First-principles data

Al4PN3 (space group Cm) | DFT (r2SCAN) | CBM effective mass: 0.28 m_e